{"compound": "monoclinic ZrO2", "space_group": "P21/c", "system": "Cl on O's site next to a vacancy of O, charge 0, spin 1/2, on the O site with 3 Zr at a mean 2.09 Å and the O site with 3 Zr at a mean 2.09 Å, about C1 symmetry, nucleus: Cl with 4 Zr at 2.42 to 3.11 Å and 2 O at 2.69 to 2.71 Å, part of the defect, 2.42 Å from the atom with the most spin", "method": "PBEsol on HSE06 geometries", "remark": "the isotropic part lacks core polarization; in a test radical the isotropic part was over 25% off the all-electron value", "isotropic ³⁵Cl hyperfine coupling a [MHz]": 0.01, "axial ³⁵Cl hyperfine coupling b (A∥ = a + 2b) [MHz]": 1.60}
{"compound": "4H-SiC", "space_group": "P63mc", "system": "Cl on C's site next to vanadium (V, which isn't a vacancy) on Si's site, 4H polytype, charge +1, spin 3/2, on the quasi-cubic site of C and the quasi-cubic site of Si, about Cs symmetry, nucleus: Cl with 3 Si at 2.24 to 2.55 Å and 1 V at 2.35 Å, part of the defect, 2.35 Å from the atom with the most spin", "method": "r2SCAN on HSE06 geometries", "remark": "the isotropic part lacks core polarization; in a test radical the isotropic part was over 25% off the all-electron value", "isotropic ³⁵Cl hyperfine coupling a [MHz]": 25.9, "axial ³⁵Cl hyperfine coupling b (A∥ = a + 2b) [MHz]": 0.61}
{"compound": "alpha-Al2O3", "space_group": "R-3c, rhombohedral", "system": "pair made of a substitutional Cl impurity at the O site and a substitutional Zr impurity at the Al site, charge +1, spin 1/2, about C1 symmetry, nucleus: Cl with 3 Al at 2.13 to 2.27 Å and 1 Zr at 2.39 Å, part of the defect, 2.39 Å from the atom with the most spin", "method": "DD-PBE0 on HSE06 geometries", "remark": "the isotropic part lacks core polarization", "isotropic ³⁵Cl hyperfine coupling a [MHz]": -1.85, "axial ³⁵Cl hyperfine coupling b (A∥ = a + 2b) [MHz]": 1.21}